{"compound": "slab model of the orthorhombic Pca21 ZrO2 (100) surface (free-standing, 6 cation layers)", "system": "polar axis c, 1×2 cell, bare, 1 La for Zr and 1 F for O per 51 Å² cell, dopants in the second cation layer", "method": "r2SCAN+rVV10", "remark": "not checked against measurements", "mean change on doping in the bond vectors of cation layer 1 (counted from the face near the dopants) [Å]": 0.57, "mean change on doping in the bond vectors of cation layer 2 (counted from the face near the dopants) [Å]": 0.30, "mean change on doping in the bond vectors of cation layer 3 (counted from the face near the dopants) [Å]": 0.11, "mean change on doping in the bond vectors of cation layer 4 (counted from the face near the dopants) [Å]": 0.03, "mean change on doping in the bond vectors of cation layer 5 (counted from the face near the dopants) [Å]": 0.01, "mean change on doping in the bond vectors of cation layer 6 (counted from the face near the dopants) [Å]": 0.01}
{"compound": "freestanding anatase (I41/amd) TiO2 (101) slab with 6 cation layers", "system": "2×1 cell, bare, La–F codoped (1 La for Ti, 1 F for O) per 39 Å² cell, dopants in the second cation layer", "method": "r2SCAN+rVV10", "remark": "not checked against measurements", "mean change on doping in the bond vectors of cation layer 1 (counted from the face near the dopants) [Å]": 0.31, "mean change on doping in the bond vectors of cation layer 2 (counted from the face near the dopants) [Å]": 0.36, "mean change on doping in the bond vectors of cation layer 3 (counted from the face near the dopants) [Å]": 0.09, "mean change on doping in the bond vectors of cation layer 4 (counted from the face near the dopants) [Å]": 0.04, "mean change on doping in the bond vectors of cation layer 5 (counted from the face near the dopants) [Å]": 0.02, "mean change on doping in the bond vectors of cation layer 6 (counted from the face near the dopants) [Å]": 0.01}
{"compound": "slab model of the tetragonal ZrO2 (101) surface (P42/nmc, free-standing, 6 cation layers)", "system": "a × b × c = 3.6 × 3.6 × 5.2 Å for indexing, unterminated, 1 Al_Zr and 1 H_i in a 45 Å² surface cell, dopants in the sub-surface cation layer", "method": "r2SCAN+rVV10", "remark": "not checked against measurements", "mean change on doping in the bond vectors of cation layer 1 (counted from the face near the dopants) [Å]": 0.50, "mean change on doping in the bond vectors of cation layer 2 (counted from the face near the dopants) [Å]": 0.32, "mean change on doping in the bond vectors of cation layer 3 (counted from the face near the dopants) [Å]": 0.11, "mean change on doping in the bond vectors of cation layer 4 (counted from the face near the dopants) [Å]": 0.03, "mean change on doping in the bond vectors of cation layer 5 (counted from the face near the dopants) [Å]": 0.02, "mean change on doping in the bond vectors of cation layer 6 (counted from the face near the dopants) [Å]": 0.03}
{"compound": "m-ZrO2 (001) slab in vacuum (P21/c, 6 cation layers)", "system": "2×1 cell, bare, 2 Sc on Zr sites and 1 O vacancy per 54 Å² cell, dopants in the middle layers", "method": "r2SCAN+rVV10", "remark": "not checked against measurements; the doped film is only metastable", "mean change on doping in the bond vectors of cation layer 1 (counted from the surface, mean of both faces) [Å]": 0.24, "mean change on doping in the bond vectors of cation layer 2 (counted from the surface, mean of both faces) [Å]": 0.35, "mean change on doping in the bond vectors of cation layer 3 (counted from the surface, mean of both faces) [Å]": 0.23}